Computed values

| compound | space group | case | theory | remark | result |
|---|---|---|---|---|---|
| tetragonal As2 Fe1 Rh1 Sr1(100) surface | I4̄m2 | film thickness 4.0 Å | DFT-PBEsol | - | maximum spin magnetic moment on a single atom 2.170 Bohr magnetons |
| orthorhombic Ga5 Ge1 Hf6 Ta4 | Amm2 | large pair separation | DFT-HSE06 | - | N(E) within ~0.4 eV of EF 0.291 states/eV per atom |
| orthorhombic Ge3 Zr1 | Cmcm | - | PET-OMat-S (machine-learned potential) | without LO-TO splitting | ω_max(Γ) 255 cm^-1 |
| tetragonal As3 Ga4 Sb1 | I4̄2m | substitutional lead impurity at the gallium site (PbGa), 1 of 20 replaced | DFT (LDA) | doubtful: it includes the strain energy of another functional's geometry | ΔE_sub 1.6 eV |